Crystal; Space group; Case; Theory; Remark; Result; observed
AuCu3Al2; I41/amd; (001) surface, 5.7 Å film; BEEF-vdW; doubtful; work function 4.7 eV; -
RhCu2Al3; P4/mmm, #123; Al-site Ge (Ge_{Al}) (next to 6 Al, 4 Cu and 4 Rh), 1 out of 12; r²SCAN-L; -; density of states within about 0.4 eV of the Fermi level 0.344 states/eV per atom; -
RuCuAl3; I4mm; -; MVS; -; density of states within about 0.2 eV of the Fermi level 0.231 states/eV per atom; -
Ag3Sn; I4/mmm, #139; Ag-site Zn (Zn_{Ag}) (site 1 of 2), 1 out of 24; LDA; doubtful: it includes the strain energy of another functional's geometry; substitution energy 0.3 eV; -
HfRhNiZn; I-4m2, #119; -; r2SCAN; -; "lattice constant a 4.066 Å; lattice constant c 6.972 Å; density 11.68 g/cm³; mean distance to the nearest neighbour 2.678 Å; shortest distance between two atoms 2.678 Å"; -
PtNi2; Cmcm; -; MS-B86bl; -; "density of states within about 0.2 eV of the Fermi level 1.075 states/eV per atom; spin polarisation near the Fermi level -72.59 %; largest spin moment on one atom 0.854 μB"; -
Cu2Al3; P-3m1; (11-20) surface, 8.2 Å film; HSE06; doubtful: it includes the strain energy of another functional's geometry; surface energy 1.0 J/m²; -
Pb4SSe3; C2/m, #12; (0 1 0) surface plane, 10.7 Å thick layer; HISS; -; electron affinity 4.1 eV; -
RbNa2TaSe4; I-42m; -; PBEsol; -; volume 31 Å³ per atom; -
FeSn4; P4/mcc; -; PBEsol; -; lowest optical phonon at the zone centre (negative if imaginary) 42.17 cm⁻¹; -
La2Y3LuO9; P3m1, #156; neutral La vacancy defect (Vac_{La}) (site 1 of 2), 45-atom cell, μi = μi(pure element); HSE06; doubtful: it includes the strain energy of another functional's geometry; formation energy 14.7 eV; -
Cs2MgSnTe4; I-42m, #121; (1 0 0) surface plane, 4.5 Å thick layer; N12-SX; -; calculated band gap 2.4 eV; -
Ti5Al2CN2; R-3m, #166; neutral C vacancy defect (Vac_{C}), 40-atom cell, μi = μi(pure element); HSE06; doubtful: it includes the strain energy of another functional's geometry; formation energy 3.3 eV; -
Sc2AsPS8; P1, #1; -; r²SCAN+D3(BJ); -; calculated band gap 1.7 eV; -
InGa6As3Sb4; Imm2, #44; neutral Sb vacancy defect (Vac_{Sb}) (site 4 of 4), 28-atom cell, μi = μi(pure element); SOGGA11; doubtful: it includes the strain energy of another functional's geometry; formation energy 2.1 eV; -
HfO2; Pmn21; (100) surface, 8.5 Å film; PBEsol; -; electron affinity 2.3 eV; HfO2 (phase not stated): electron affinity = 2.5 eV